Computed values

We ran PBEsol ΔSCF on r2SCAN+rVV10 geometries on a surface Ti atom (bonded to 5 N, and to Br of the adsorbate; level with the adsorbate-free surface's top heavy atom; one of 4 alike) beside intact adsorbed SiBr4 on bare, unpassivated (100) TiN (coverage 0.86 × 10¹⁴ cm⁻²) (remark: its lab check passed, but had no case like this; partly dissociated, with a bond stretched by over 18%; at best metastable, as a reacted form is lower) and found that its binding energy offset of the titanium 2p3/2 photoemission peak from the substrate's own peak is 0.15 eV.